First-principles data

YTiBr$_6$ (#146) by PBEsol+SOC (remark: doubtful: it includes the strain energy of another functional's geometry) => energy of mixing from YBr3 and TiBr3 in the R-3 structure 28.75 meV/atom